Computed values

## CdMnGeO4 in Imma, -1.2% biaxial strain in the (001) plane
PBEsol results
total magnetic moment per atom: 0.00 μB per atom

## Re$_{3}$Fe$_{3}$Pt$_{2}$ in Amm2, -3% axial strain in the [001] direction
PBEsol results
total magnetic moment per atom: 0.41 μB per atom